DFT results

tetragonal KRbNa₂S₂ (P4mm, no. 99) by DFT-PBEsol -> formation energy -1.09 eV/atom
orthorhombic RbCaAuS₂ (Cmme, no. 67) by DFT-PBEsol -> formation energy -1.23 eV/atom
orthorhombic PbZn₃SSe₃ (Pmm2, no. 25) by DFT-PBEsol -> formation energy -0.53 eV/atom
rhombohedral Mg₂AsSbO₆ (R3̄, no. 148) by DFT-r2SCAN -> formation energy -1.88 eV/atom
orthorhombic IrPt₃ (Pmmm, no. 47) by DFT-r2SCAN -> formation energy 0.06 eV/atom
Sr2LuBiO6 (Fm-3m) by SevenNet-l3i5+D3(BJ) (machine-learned potential) -> formation energy -2.50 eV/atom
trigonal Sc₂CF₂ (P3̄m1, no. 164) by RPA@r2SCAN -> formation energy -2.62 eV/atom
monoclinic Li₂HgSiSSe₃ (Cm, no. 8) by PET-MAD-S 1.6 (machine-learned potential) -> formation energy -0.89 eV/atom
cubic BaSrFe₂N₆ (Fm3̄m, no. 225) by DFT-r2SCAN (remark: doubtful) -> formation energy 0.20 eV/atom
Ta2Os (P-3m1) by RPA@r2SCAN -> formation energy -0.32 eV/atom
rhombohedral AgGeP (R3m, no. 160) by DFT-PBEsol -> formation energy 0.05 eV/atom
orthorhombic MgTaAu₂ (Pmmm, no. 47) by DFT (LDA) -> formation energy -0.33 eV/atom